| Compound | Space group | Functional | Remark | Mixing enthalpy with respect to P-43m Na3CuI4 and P-43m Ag3CuI4 [meV per atom] |
|---|---|---|---|---|
| NaAg2CuI4 | P-42m | r²SCAN | doubtful: the cell and its end members may not have kept one structure | 5.028 |
| Na2AgCuI4 | P-42m | PBE+D3 | doubtful: the cell and its end members may not have kept one structure | 6.668 |